NbMo in Fd-3m
functional: DFT-r2SCAN
density: 9.42 g/cm³
energy above competing phases: 47 meV/atom
cohesive energy: 6.09 eV/atom
states at Fermi level: 0.58 per eV per atom

BaMg₂O₃ in No. 71
functional: DFT-r2SCAN
density: 4.91 g/cm³
energy above competing phases: 48 meV/atom
cohesive energy: 5.19 eV/atom

CoTi₇(CO₃)₁₆ in No. 2
functional: HSEsol
density: 2.65 g/cm³
energy above competing phases: 28 meV/atom

NbSn in P213
functional: DFT-r2SCAN
density: 8.70 g/cm³
energy above competing phases: 57 meV/atom
cohesive energy: 4.96 eV/atom
states at Fermi level: 0.41 per eV per atom

NaBC in No. 194
functional: r2SCAN+rVV10
density: 2.71 g/cm³
energy above competing phases: 6 meV/atom
cohesive energy: 5.18 eV/atom

La3Cu2In3 in Cmcm
functional: r2SCAN+rVV10
density: 7.18 g/cm³
energy above competing phases: 50 meV/atom
cohesive energy: 4.07 eV/atom
states at Fermi level: 0.83 per eV per atom

Cu₂CdSnTeSe₃ in No. 8
functional: DFT-r2SCAN
density: 5.80 g/cm³
energy above competing phases: 20 meV/atom
cohesive energy: 3.14 eV/atom

Sr₃Sc₂O₅Se in No. 123
functional: DFT-r2SCAN
density: 4.66 g/cm³
energy above competing phases: 27 meV/atom
cohesive energy: 6.00 eV/atom

Mo2O2(PO4)(P2O7) in P21/c
functional: r2SCAN+U
density: 2.90 g/cm³
energy above competing phases: 1 meV/atom

Ni₂Ga₃ in No. 164
functional: r2SCAN+rVV10
density: 8.07 g/cm³
cohesive energy: 4.22 eV/atom
states at Fermi level: 0.258 per eV per atom

ZrS in No. 129
functional: DFT-r2SCAN
density: 5.68 g/cm³
energy above competing phases: 197 meV/atom
cohesive energy: 5.99 eV/atom
states at Fermi level: 0.67 per eV per atom

YInSe3 in Pnma
functional: r2SCAN+rVV10
density: 5.63 g/cm³
energy above competing phases: 84 meV/atom
cohesive energy: 4.37 eV/atom